Calculated properties

Crystal  System  Method  Remark  Gallium-69 contact hyperfine constant [MHz]  Anisotropic part (A∥ − a_iso)/2 of the ⁶⁹Ga hyperfine interaction [MHz]
gallium nitride (GaN)  Mn–S defect pair (Mn_Ga–S_N), charge +1, spin 2, about Cs symmetry, nucleus: Ga with 4 N at 1.94 to 1.96 Å, 3.29 Å from the atom with the most spin, mean of 2 alike  hybrid DFT (HSE06)  the isotropic part lacks core polarization  17.5  0.98